* Rb2Hg2PdCl8 (space group #12): r²SCAN+rVV10 electron density of states mass 7.0 m_e, effective density of conduction states at 300 K 4.7e+20 per cm³, distance to the next conduction band 0.73 eV, hole mass 8.7 m_e, hole density of states mass 8.9 m_e, effective density of valence states at 300 K 6.7e+20 per cm³